| compound | space group | method | mean distance from the Si site to its 12 nearest neighbours [Å] |
|---|---|---|---|
| titanium tantalum silicide TiTaSi₂ | #10 | DFT (PBEsol) | 2.775 |